Gd2CoGa8 (P4/mmm) was studied in DFT (r2SCAN), where its N(E_F) equals 0.35 per eV per atom. Within DFT (r2SCAN), Hf2ZrPt2 (P4/mbm) is found to have a N(E_F) of 0.88 per eV per atom. Ca7Pd4Sn13 (P4/m) was studied in DFT (r2SCAN), where its N(E_F) equals 0.39 per eV per atom. ZrNi5 (P6/mmm) was studied in DFT (r2SCAN), where its N(E_F) equals 0.80 per eV per atom. Within DFT (r2SCAN), Ba2SrSn2 (P4/mbm) is found to have a N(E_F) of 0.84 per eV per atom. Within DFT (r2SCAN), Ti2CoNi (Amm2) is found to have a N(E_F) of 0.79 per eV per atom. BaMg2Ag2 (I4/mmm) was studied in DFT (r2SCAN), where its N(E_F) equals 0.44 per eV per atom. Within DFT (r2SCAN), Sc3AgO (Cmcm) is found to have a N(E_F) of 0.82 per eV per atom. Within DFT (r2SCAN), Ca3Cu7Ag2 (R-3m) is found to have a N(E_F) of 0.34 per eV per atom. Within DFT (r2SCAN), BaIn (Pmma) is found to have a N(E_F) of 0.44 per eV per atom. Within DFT (r2SCAN), HfTiInC (P63mc) is found to have a N(E_F) of 0.26 per eV per atom. Within DFT (r2SCAN), BaPdAuGe2 (P4/nmm) is found to have a N(E_F) of 0.51 per eV per atom.